* MgHgSnSiP4 (I-4), (103) face: r2SCAN meta-GGA γ_surf 0.82 J m-2
* Ba2AuTaO6 (P21/m), (010) face: r2SCAN meta-GGA (remark: may be polar) γ_surf 1.27 J m-2
* Sc2RuIr (Fm-3m), (211) face: r2SCAN meta-GGA γ_surf 2.34 J m-2
* Pb3SnO8 (Immm), (013) face: r2SCAN meta-GGA γ_surf 1.09 J m-2
* HoScOs (Pnma), (102) face: r2SCAN meta-GGA γ_surf 1.34 J m-2
* Rb2Sc4O7 (P-31m), (0001) face: r2SCAN meta-GGA γ_surf 1.05 J m-2
* Bi3VO7 (P-1), (001) face: r2SCAN+rVV10 γ_surf 0.50 J m-2
* Ti11O18 (P1), (02-1) face: r2SCAN meta-GGA γ_surf 1.22 J m-2